First-principles data

At the OFR2 level, a neutral As vacancy (site 1 of 5) in In5AlAs5Sb (P3m1) (36-atom cell, from the pure elements) (remark: doubtful: it includes the strain energy of another functional's geometry) shows a formation enthalpy of 2.54 eV.
According to PBEsol, a neutral V-on-W antisite (14-fold site) in V4W5 (I4/mmm) (27-atom cell, W-rich) has a formation enthalpy of 0.37 eV.
According to AM05, a V<sub>In</sub>[0] center in scandium indium antimonide Sc<sub>10</sub>In<sub>3</sub>Sb<sub>3</sub> (P-62m, #189) (32-atom supercell, elemental reference states) (remark: doubtful: it includes the strain energy of another functional's geometry) has a formation enthalpy of 2.75 eV.
At the LDA level, a Nb<sub>i</sub>[0] center in niobium tungsten molybdenum sulfide NbW<sub>2</sub>MoS<sub>8</sub> (Pmm2, #25) (24-atom supercell, elemental reference states) (remark: doubtful: it includes the strain energy of another functional's geometry) shows a formation enthalpy of -0.48 eV.